Task: estimate the r²SCAN+rVV10 result for the reaction Si-H + NH3 → Si-NH2 + H2 of one molecule with one Si-H bond in amorphous silicon nitride with 20 at.% incorporated H (SiN:H, simulated as Si44N62H26) (at one 1.48 Å bond picked for a low transition state, with the attacked Si bonded to H at 1.48, N at 1.78, N at 1.81 and N at 1.82 Å, and the leaving H to 1 Si, with the molecule beside it, before it reacts) (remark: the glass is a bond-switching model).
Answer: internuclear distance r between the attacked silicon and the leaving hydrogen 1.47 Å, r(Si_attacked–N_molecule) 3.91 Å, N–H distance (N from the molecule, H the transferred atom) 1.02 Å and separation between the leaving and transferred hydrogen atoms 2.45 Å